Relaxed structures from a DFT study of Fe on W's site at the 1/2⟨111⟩ 71° mixed dislocation in W (Im-3m)

They can include metastable forms and reference structures, such as a clean host or a free molecule. Learned potentials proposed many of the starting structures, and made any amorphous part.

The defect in the dipole's cell (FeW608, net moment 0.9 μB), relaxed in PBEsol with the first 420 atoms held:
609
Lattice="37.532 0 -0.4553 1.2473 31.2353 0.4388 0 0 8.1959" pbc="T T T"
W 36.922 8.81 -0.157
W 33.022 10.916 -0.154
W 36.726 13.341 -0.213
W 25.342 1.913 -0.13
W 33.29 2.059 -0.055
W 29.279 4.149 -0.1
W 21.42 4.219 -0.142
W 37.208 4.397 -0.07
W 25.363 6.362 -0.116
W 33.159 6.452 -0.11
W 17.566 6.561 -0.118
W 29.231 8.595 -0.12
W 21.526 8.669 -0.101
W 25.385 10.83 -0.106
W 17.797 11.057 -0.054
W 21.614 13.177 -0.065
W 37.399 0.061 0.01
W 13.908 8.953 -0.039
W 6.756 9.249 0.12
W 10.371 11.446 0.058
W 6.653 13.708 0.131
W 2.994 11.273 0.212
W 22.564 31.059 0.244
W 3.523 6.744 0.343
W 3.838 2.419 0.469
W 7.911 0.322 0.568
W 7.907 4.784 0.565
W 15.943 0.062 0.672
W 20.04 2.066 0.737
W 11.978 2.424 0.666
W 35.546 11.012 0.735
W 27.98 1.911 0.811
W 24.043 4.155 0.781
W 31.907 4.207 0.823
W 16.131 4.413 0.751
W 27.957 6.356 0.797
W 20.171 6.474 0.792
W 35.771 6.537 0.798
W 12.288 6.76 0.789
W 24.091 8.611 0.802
W 31.803 8.641 0.783
W 16.423 8.842 0.838
W 27.934 10.818 0.79
W 20.313 10.959 0.836
W 35.968 2.169 0.872
W 12.826 11.303 0.92
W 16.62 13.393 0.892
W 16.709 17.959 0.935
W 9.076 9.259 1.008
W 9.16 13.718 0.997
W 12.926 15.843 0.955
W 9.161 18.182 1.005
W 5.337 20.39 1.029
W 12.977 20.359 0.983
W 16.852 22.491 0.982
W 9.16 22.655 1.008
W 13.052 24.835 1.013
W 5.264 24.85 1.003
W 1.271 26.945 0.972
W 17.036 26.93 1.043
W 9.16 27.111 1.008
W 5.193 29.272 0.968
W 13.122 29.267 1.047
W 5.451 11.428 1.072
W 1.678 13.475 1.123
W 5.385 15.907 1.051
W 1.912 8.925 1.174
W 2.36 4.516 1.311
W 6.277 6.861 1.318
W 2.561 0.18 1.399
W 6.558 2.53 1.437
W 37.383 29.07 1.386
W 10.575 0.283 1.526
W 14.682 2.297 1.61
W 10.719 4.663 1.593
W 22.698 1.971 1.667
W 30.627 1.967 1.747
W 26.66 4.128 1.707
W 18.784 4.309 1.671
W 34.549 4.293 1.742
W 22.768 6.404 1.702
W 30.556 6.389 1.712
W 14.949 6.658 1.708
W 26.66 8.584 1.707
W 18.968 8.748 1.732
W 34.368 8.715 1.682
W 30.483 10.849 1.685
W 22.843 10.88 1.731
W 11.452 9.096 1.848
W 15.3 11.17 1.795
W 19.111 13.28 1.779
W 15.421 15.735 1.838
W 7.911 11.514 1.931
W 11.654 13.638 1.864
W 7.902 15.95 1.929
W 11.69 18.141 1.892
W 15.507 20.279 1.878
W 7.886 20.421 1.924
W 4.017 22.598 1.932
W 11.729 22.629 1.912
W 15.649 24.765 1.923
W 7.863 24.883 1.917
W 3.912 27.032 1.891
W 11.777 27.084 1.933
W 7.839 29.327 1.903
W 4.376 9.074 2.019
W 4.16 13.613 1.998
W 4.102 18.114 1.963
W 15.78 29.173 1.978
W 19.877 31.177 2.043
W 0.517 11.131 2.072
W 0.861 6.637 2.158
W 35.952 31.177 2.249
W 5.245 0.282 2.342
W 1.129 2.289 2.257
W 5.096 4.655 2.27
W 9.261 2.533 2.429
W 13.256 0.18 2.469
W 17.369 2.176 2.541
W 9.531 6.867 2.54
W 36.726 13.341 2.519
W 25.342 1.913 2.602
W 29.279 4.149 2.632
W 21.42 4.219 2.59
W 13.451 4.529 2.555
W 25.363 6.362 2.616
W 33.159 6.452 2.622
W 17.566 6.561 2.614
W 29.231 8.595 2.612
W 21.526 8.669 2.631
W 36.922 8.81 2.575
W 25.385 10.83 2.626
W 33.022 10.916 2.578
W 37.399 0.061 2.742
W 33.29 2.059 2.677
W 37.208 4.397 2.662
W 13.908 8.953 2.693
W 17.797 11.057 2.678
W 21.614 13.177 2.667
W 14.137 13.515 2.74
W 17.91 15.619 2.723
W 10.371 11.446 2.79
W 10.42 15.925 2.807
W 14.206 18.062 2.78
W 6.628 18.173 2.849
W 18.023 20.182 2.768
W 10.435 20.409 2.82
W 6.588 22.644 2.835
W 14.294 22.57 2.815
W 18.254 24.677 2.832
W 2.66 24.786 2.824
W 10.456 24.877 2.831
W 6.541 27.09 2.815
W 2.529 29.18 2.769
W 10.478 29.326 2.844
W 6.756 9.249 2.852
W 2.994 11.273 2.944
W 6.653 13.708 2.863
W 2.88 15.809 2.904
W 2.798 20.323 2.869
W 14.401 27.02 2.856
W 18.451 29.062 2.905
W 22.564 31.059 2.976
W 3.523 6.744 3.075
W 3.838 2.419 3.201
W 7.911 0.322 3.3
W 7.907 4.784 3.297
W 15.943 0.062 3.404
W 11.978 2.424 3.398
W 27.98 1.911 3.543
W 20.04 2.066 3.469
W 24.043 4.155 3.513
W 16.131 4.413 3.483
W 27.957 6.356 3.529
W 20.171 6.474 3.524
W 35.771 6.537 3.53
W 12.288 6.76 3.521
W 24.091 8.611 3.534
W 31.803 8.641 3.515
W 27.934 10.818 3.522
W 35.546 11.012 3.467
W 35.968 2.169 3.604
W 31.907 4.207 3.555
W 16.423 8.842 3.57
W 20.313 10.959 3.568
W 16.62 13.393 3.624
W 9.076 9.259 3.741
W 12.826 11.303 3.652
W 9.16 13.718 3.729
W 12.926 15.843 3.687
W 16.709 17.959 3.667
W 9.161 18.182 3.737
W 12.977 20.359 3.715
W 16.852 22.491 3.714
W 9.16 22.655 3.74
W 13.052 24.835 3.745
W 5.264 24.85 3.735
W 1.271 26.945 3.704
W 9.16 27.111 3.74
W 5.193 29.272 3.7
W 5.451 11.428 3.804
W 5.385 15.907 3.783
W 5.337 20.39 3.761
W 17.036 26.93 3.775
W 13.122 29.267 3.779
W 1.912 8.925 3.906
W 1.678 13.475 3.855
W 2.36 4.516 4.043
W 6.277 6.861 4.05
W 2.561 0.18 4.131
W 37.383 29.07 4.118
W 6.558 2.53 4.169
W 10.576 0.283 4.258
W 14.682 2.297 4.342
W 10.719 4.663 4.325
W 22.698 1.971 4.399
W 26.66 4.128 4.439
W 18.784 4.309 4.403
W 22.768 6.404 4.434
W 30.556 6.389 4.444
W 14.949 6.658 4.44
W 26.66 8.584 4.439
W 34.368 8.715 4.414
W 30.483 10.849 4.417
W 30.627 1.967 4.479
W 34.549 4.293 4.474
W 18.968 8.748 4.464
W 22.843 10.88 4.463
W 15.3 11.17 4.526
W 19.111 13.28 4.511
W 11.452 9.096 4.58
W 11.655 13.638 4.596
W 15.421 15.735 4.57
W 11.69 18.141 4.624
W 15.507 20.279 4.61
W 11.729 22.629 4.644
W 7.863 24.883 4.649
W 3.912 27.032 4.623
W 7.839 29.327 4.635
W 7.911 11.514 4.663
W 4.16 13.613 4.73
W 7.902 15.95 4.661
W 4.102 18.114 4.695
W 7.886 20.421 4.656
W 4.017 22.598 4.664
W 15.649 24.765 4.655
W 11.777 27.084 4.665
W 15.78 29.173 4.71
W 4.376 9.074 4.751
W 0.517 11.131 4.804
W 19.877 31.177 4.775
W 0.861 6.637 4.89
W 1.129 2.289 4.989
W 5.096 4.655 5.002
W 35.952 31.177 4.981
W 5.245 0.282 5.074
W 13.256 0.18 5.201
W 9.261 2.533 5.161
W 25.342 1.913 5.334
W 17.369 2.176 5.273
W 21.42 4.219 5.322
W 13.451 4.529 5.287
W 25.363 6.362 5.348
W 17.566 6.561 5.346
W 9.53 6.866 5.272
W 29.231 8.595 5.344
W 36.922 8.81 5.307
W 33.022 10.916 5.31
W 36.726 13.341 5.251
W 33.29 2.059 5.409
W 29.279 4.149 5.364
W 37.207 4.397 5.394
W 33.159 6.452 5.354
W 21.526 8.669 5.363
W 13.908 8.953 5.425
W 25.385 10.83 5.358
W 17.797 11.057 5.41
W 21.614 13.177 5.399
W 37.399 0.061 5.474
W 10.371 11.446 5.522
W 14.137 13.515 5.472
W 17.91 15.619 5.455
W 10.42 15.925 5.539
W 14.206 18.062 5.511
W 18.023 20.182 5.5
W 14.294 22.57 5.547
W 6.541 27.09 5.547
W 2.529 29.18 5.501
W 6.756 9.249 5.584
W 6.653 13.708 5.595
W 2.88 15.809 5.636
W 6.628 18.173 5.581
W 2.798 20.323 5.601
W 10.435 20.409 5.552
W 6.588 22.644 5.567
W 18.254 24.677 5.564
W 2.66 24.786 5.556
W 10.456 24.877 5.563
W 14.401 27.02 5.588
W 18.451 29.062 5.637
W 10.478 29.326 5.576
W 2.994 11.273 5.676
W 22.564 31.059 5.708
W 3.523 6.744 5.807
W 3.838 2.419 5.933
W 7.911 0.322 6.032
W 7.907 4.784 6.029
W 15.943 0.062 6.136
W 11.978 2.424 6.13
W 20.04 2.066 6.201
W 24.043 4.155 6.245
W 16.131 4.413 6.215
W 31.803 8.641 6.246
W 35.546 11.012 6.199
W 27.98 1.911 6.275
W 35.968 2.169 6.336
W 31.907 4.207 6.287
W 27.957 6.356 6.261
W 20.171 6.474 6.256
W 35.771 6.537 6.262
W 12.288 6.76 6.253
W 24.091 8.611 6.266
W 16.423 8.842 6.302
W 27.934 10.818 6.254
W 20.313 10.959 6.3
W 12.826 11.303 6.384
W 16.62 13.393 6.356
W 12.926 15.843 6.419
W 16.709 17.959 6.399
W 12.977 20.359 6.447
W 16.852 22.491 6.446
W 1.271 26.945 6.436
W 5.193 29.272 6.432
W 9.076 9.26 6.472
W 5.451 11.428 6.536
W 9.16 13.718 6.46
W 5.385 15.907 6.515
W 9.161 18.182 6.469
W 5.337 20.39 6.493
W 9.16 22.655 6.472
W 13.052 24.835 6.477
W 5.264 24.85 6.467
W 17.036 26.93 6.507
W 9.16 27.111 6.472
W 13.122 29.267 6.511
W 1.912 8.925 6.638
W 1.678 13.475 6.587
W 2.36 4.516 6.775
W 6.277 6.861 6.782
W 2.561 0.18 6.863
W 6.558 2.53 6.901
W 37.383 29.07 6.85
W 10.575 0.283 6.99
W 22.698 1.971 7.132
W 14.682 2.297 7.074
W 18.784 4.309 7.135
W 10.719 4.663 7.057
W 34.368 8.715 7.146
W 30.483 10.849 7.149
W 30.627 1.967 7.211
W 26.66 4.128 7.171
W 34.549 4.293 7.206
W 22.768 6.404 7.166
W 30.556 6.389 7.176
W 14.949 6.658 7.172
W 26.66 8.584 7.171
W 18.968 8.748 7.196
W 22.843 10.88 7.195
W 19.111 13.28 7.243
W 11.452 9.096 7.312
W 15.3 11.17 7.259
W 11.654 13.638 7.328
W 15.421 15.735 7.302
W 15.507 20.279 7.342
W 7.911 11.514 7.395
W 7.902 15.95 7.393
W 4.102 18.114 7.427
W 11.69 18.141 7.356
W 7.886 20.421 7.388
W 4.017 22.598 7.396
W 11.729 22.629 7.376
W 15.649 24.765 7.387
W 7.863 24.883 7.381
W 3.912 27.032 7.355
W 11.777 27.084 7.397
W 15.78 29.173 7.442
W 7.839 29.327 7.367
W 4.376 9.074 7.483
W 0.517 11.131 7.536
W 4.16 13.613 7.462
W 19.877 31.177 7.507
W 0.861 6.637 7.622
W 1.129 2.289 7.721
W 5.096 4.655 7.734
W 35.952 31.177 7.713
W 5.245 0.282 7.806
W 13.256 0.18 7.933
W 9.261 2.532 7.893
W 17.369 2.176 8.005
W 13.451 4.529 8.019
W 9.531 6.866 8.004
W 14.137 13.515 8.204
W 17.91 15.619 8.187
W 14.206 18.062 8.244
W 18.023 20.182 8.232
W 2.529 29.18 8.234
W 10.42 15.925 8.271
W 6.628 18.173 8.313
W 2.798 20.323 8.333
W 10.435 20.409 8.284
W 6.588 22.644 8.299
W 14.294 22.57 8.279
W 18.254 24.677 8.296
W 2.66 24.786 8.288
W 10.456 24.877 8.295
W 14.401 27.02 8.32
W 6.541 27.09 8.279
W 10.478 29.326 8.308
W 2.88 15.809 8.368
W 18.451 29.062 8.369
W 29.191 13.066 -0.134
W 26.245 24.383 0.158
W 22.365 26.712 0.157
W 26.555 28.706 0.278
W 30.681 26.545 0.426
W 30.571 30.951 0.369
W 34.681 28.943 0.455
W 35.299 20.111 0.645
W 34.941 24.6 0.554
W 35.433 15.555 0.69
W 31.663 17.624 0.717
W 31.372 22.176 0.683
W 24.131 13.103 0.823
W 31.717 13.124 0.751
W 27.919 15.292 0.788
W 27.931 19.741 0.789
W 20.403 15.508 0.877
W 24.176 17.618 0.852
W 20.531 20.075 0.922
W 24.41 22.16 0.873
W 1.447 22.525 1.033
W 20.872 24.58 1.006
W 1.59 18.019 1.079
W 25.087 26.585 1.116
W 21.136 28.943 1.104
W 25.244 30.958 1.186
W 29.451 24.294 1.332
W 29.253 28.698 1.267
W 33.254 31.053 1.314
W 33.437 26.709 1.396
W 37.803 20.23 1.525
W 33.879 22.315 1.537
W 37.575 24.702 1.461
W 34.23 13.221 1.636
W 37.921 15.685 1.57
W 34.143 17.763 1.592
W 30.377 19.806 1.633
W 26.658 13.06 1.711
W 30.436 15.331 1.665
W 26.666 17.528 1.723
W 26.805 22.002 1.68
W 22.897 15.403 1.761
W 19.205 17.85 1.823
W 23.014 19.949 1.797
W 19.405 22.397 1.878
W 23.526 24.481 1.924
W 19.688 26.825 1.962
W 23.84 28.818 2.047
W 27.897 26.447 2.129
W 27.909 30.914 2.142
W 31.966 28.805 2.239
W 36.135 26.839 2.328
W 36.416 22.431 2.415
W 32.267 24.485 2.365
W 32.941 15.427 2.543
W 36.626 17.899 2.473
W 32.825 19.965 2.502
W 29.191 13.066 2.597
W 25.402 15.323 2.642
W 29.17 17.532 2.586
W 29.096 21.962 2.573
W 21.693 17.734 2.708
W 25.471 19.812 2.659
W 21.93 22.291 2.76
W 26.28 24.37 2.888
W 22.365 26.711 2.891
W 26.557 28.706 3.01
W 30.572 30.952 3.101
W 30.688 26.552 3.154
W 34.681 28.942 3.187
W 34.945 24.6 3.286
W 35.433 15.555 3.422
W 35.3 20.11 3.376
W 31.442 22.149 3.438
W 31.717 13.125 3.484
W 27.919 15.291 3.521
W 31.661 17.625 3.45
W 27.925 19.734 3.522
W 24.13 13.102 3.555
W 20.402 15.509 3.609
W 24.175 17.615 3.587
W 24.404 22.157 3.605
W 20.532 20.076 3.655
W 20.872 24.58 3.739
W 1.59 18.019 3.811
W 1.448 22.525 3.764
W 25.098 26.577 3.845
W 21.136 28.943 3.835
W 25.244 30.957 3.918
W 29.255 28.701 4.001
W 33.253 31.052 4.046
W 29.494 24.356 4.093
W 33.44 26.71 4.13
W 37.574 24.702 4.192
W 37.921 15.685 4.301
W 34.143 17.761 4.324
W 37.803 20.229 4.256
W 33.896 22.311 4.278
W 26.658 13.06 4.442
W 34.229 13.22 4.368
W 30.437 15.329 4.396
W 30.377 19.803 4.38
W 26.789 21.988 4.435
W 22.897 15.403 4.492
W 26.667 17.533 4.456
W 23.015 19.953 4.532
W 19.205 17.85 4.555
W 19.408 22.397 4.611
W 23.534 24.48 4.656
W 19.688 26.826 4.694
W 23.839 28.817 4.777
W 27.899 26.453 4.865
W 27.909 30.915 4.874
W 31.964 28.801 4.971
W 36.424 22.43 5.149
W 32.271 24.481 5.099
W 36.136 26.839 5.06
W 36.626 17.898 5.205
W 32.827 19.961 5.238
W 29.191 13.066 5.33
W 32.941 15.429 5.275
W 29.168 17.535 5.321
W 25.402 15.321 5.374
W 21.692 17.735 5.44
W 25.474 19.821 5.402
W 29.089 21.981 5.359
W 21.947 22.294 5.495
W 26.294 24.374 5.621
W 22.367 26.712 5.621
W 26.555 28.707 5.741
W 30.572 30.951 5.833
W 30.692 26.549 5.901
W 34.682 28.943 5.918
W 34.942 24.6 6.02
W 35.301 20.108 6.109
W 31.718 13.124 6.216
W 35.433 15.553 6.153
W 31.664 17.62 6.183
W 31.431 22.149 6.189
W 24.13 13.102 6.287
W 27.919 15.292 6.252
W 20.402 15.508 6.341
W 24.175 17.616 6.319
W 27.926 19.734 6.265
W 20.533 20.077 6.386
W 24.45 22.169 6.356
W 1.591 18.019 6.543
W 1.448 22.525 6.497
W 20.873 24.58 6.47
W 25.094 26.582 6.575
W 21.136 28.944 6.567
W 29.253 28.697 6.732
W 25.245 30.957 6.65
W 29.426 24.305 6.841
W 33.252 31.051 6.778
W 37.575 24.702 6.925
W 33.438 26.709 6.863
W 37.921 15.685 7.034
W 37.804 20.229 6.988
W 33.897 22.312 7.01
W 34.229 13.222 7.1
W 30.435 15.331 7.128
W 34.142 17.764 7.058
W 30.371 19.819 7.113
W 26.658 13.06 7.175
W 22.897 15.404 7.225
W 26.666 17.532 7.188
W 26.896 22.043 7.213
W 19.206 17.85 7.286
W 23.018 19.955 7.262
W 19.408 22.397 7.342
W 23.527 24.482 7.384
W 19.688 26.826 7.426
W 23.839 28.818 7.509
W 27.889 26.445 7.598
W 27.909 30.915 7.605
W 31.967 28.805 7.704
W 32.255 24.475 7.833
W 36.135 26.839 7.792
W 36.626 17.899 7.937
W 36.422 22.431 7.882
W 32.942 15.426 8.007
W 32.819 19.97 7.971
W 25.402 15.321 8.106
W 29.171 17.534 8.051
W 25.482 19.825 8.123
Fe 29.118 21.834 8.06
W 21.693 17.735 8.171
W 21.934 22.292 8.222
